Computed values

Q: What does DFT-PBE give for Cu3Au-type Al₃Sc at Sc richness 0.56?
A: The average WF is 4.06 eV and the avg. surface stress is 1.31 N/m.

Q: What does DFT-PBE give for YAg (B₂) with Ag richness of 0.2?
A: The average WF is 3.23 eV and the avg. surface stress is 0.776 N/m.

Task: estimate the DFT-PBE result for ScRh (B2) at Rh richness 1.
Answer: average WF 3.80 eV

Task: estimate the VASP (PBEsol) result for AuCu (B₂) with Cu richness of 0.
Answer: average WF 5.14 eV, work-function variation 22 meV and avg. surface stress -1.60 N/m

Q: What does DFT-PBE give for RuAl (B₂) with Al richness of 0.8?
A: The average WF is 3.23 eV and the avg. surface stress is -1.87 N/m.

Task: estimate the DFT code (PBE, five facets) result for ScOs (B₂) with Os richness of 0.7.
Answer: average WF 2.84 eV and avg. surface stress -0.195 N/m